Simulation summary

| Crystal | Symmetry | Case | Functional | Remark | Result |
|---|---|---|---|---|---|
| free-standing h-BN monolayer with an H adatom | - | - | r2SCAN+rVV10 with spin–orbit coupling | such values missed their lab check | (+/0) defect level above the top of the valence band 1.97 eV; ε(+1/0) vs. vacuum -4.07 eV; (0/-) defect level above the top of the valence band 2.38 eV; ε(0/-1) vs. vacuum -3.66 eV |
| 4H-silicon carbide | P63mc, hexagonal | Cr_C, at the 2a Wyckoff position with 4 Si nearest neighbours, average distance 1.89 Å | HSE06 | less sure for a partly filled d or f shell; a charge may not be stable; the host's gap may be too narrow; this method missed its lab check | (3+/2+) defect level above the top of the valence band 0.26 eV; (3+/2+) defect level below the bottom of the conduction band 2.88 eV |